First-principles data

Ru(Me-amd)2(CO)2 adsorbed on Ru(10-15) precovered with 10.6 B per nm², 1.69 nm² cell, Me-amd: N,N'-dimethylacetamidinate; rev-vdW-DF2 (remark: this method missed its lab check on clean surfaces; the surface itself rearranges; a bond is so stretched that an adsorbate may be little more than its pieces; an adsorbed state may be short-lived; the search may have missed a lower arrangement of the layer; the clean surface was searched harder than the layer; it binds differently on the clean surface); ΔE_ads relative to the clean surface (positive = weaker adsorption) 2.30 eV
OH adsorbed on Rh(211) precovered with 1.7 (EtCp) per nm², 1.78 nm² cell; rev-vdW-DF2 (remark: this method missed its lab check on clean surfaces; the clean surface's cell may differ in width); ΔE_ads relative to the clean surface (positive = weaker adsorption) 0.01 eV